DFT results

HSE06 run on m-hafnium oxide, hafnium-site titanium next to hafnium-site lutetium (TiHf–LuHf), charge +1, spin 1, about C1 symmetry, nucleus: O with 2 Hf at 2.13 to 2.21 Å and 1 Lu at 2.30 Å, 5.09 Å from the atom with the most spin finished: ¹⁷O isotropic hyperfine coupling constant = -22.9 MHz, anisotropic ¹⁷O hyperfine coupling constant b (A∥ = a + 2b) = -59.7 MHz, ¹⁷O NQCC = -14.0 MHz, nuclear quadrupole coupling asymmetry η = 0.27, local spin population from Voronoi analysis = 0.802 electrons, PAW-sphere s spin population of the atom = 0.012 electrons
r2SCAN on HSE06 geometries run on hafnon (hafnium silicate), silicon-site phosphorus next to hafnium-site lanthanum (PSi–LaHf), charge +1, spin 1/2, about C2v symmetry, nucleus: Si with 4 O at 1.61 to 1.62 Å, 4.18 Å from the atom with the most spin, mean of 2 alike (remark: not a gapped ground state in this method) finished: local spin population from Voronoi analysis = -0.003 electrons
r²SCAN run on Cu2O in Pn-3m, interstitial H, net spin 0 μB at charge +1 and 1 μB at charge 0, in a metastable form at charge 0 (remark: one vibration describes it poorly; from an extrapolated curve; such barriers missed their lab check, and real ones can be far lower) finished: classical activation energy for electron capture at charge +1, from the CC diagram = 0.06 eV, Marcus barrier height for electron trapping at the defect with charge +1 = 0.01 eV, Marcus hole-capture barrier, q = 0 = 0.00 eV
PBEsol on r2SCAN+rVV10 geometries run on short-circuited Ru(0001)/wurtzite AlN(0001)/Ru(0001) capacitor, 8 cation planes thick, hcp Ru strained to fit the film, abrupt single-domain model, with 1/3 N added for each outermost cation at its top interface, at the top electrode (remark: the same calculation in r2SCAN+rVV10 missed its lab check; includes any change in the interface's bonding) finished: electron barrier change ΔΦ_n upon polarization switching (away from the electrode minus toward it) = -0.48 eV